Simulation summary

When tin at the Σ7 (0001) twist grain boundary in hexagonal close-packed ruthenium (area per solute atom of 1.33 nm²) is calculated with r2SCAN (remark: this method missed its lab check), the energy change on moving the solute from a substitutional site in bulk Ru to the most stable segregation site is -0.76 eV.